HSE06 on r2SCAN geometries run on amorphous InGaZnO4 cooled from the melt at 3 K/ps, O atom (bonded to 1 In, 1 Ga and 1 Zn; 3.62 Å from the defect) at interstitial H (charge +1; as a hydroxyl; nearest metals Zn at 2.4 Å, Zn at 2.5 Å, In at 2.6 Å, Ga at 2.9 Å and In at 3.0 Å) (remark: such values missed their lab check; a learned potential made the glass; includes a lasting rearrangement of the glass) finished: ¹⁷O quadrupole coupling constant (C_Q) = 3.53 MHz